DFT results

Q: What does r2SCAN give for FeBe3 in Pm-3m?
A: The compression modulus is 154 GPa.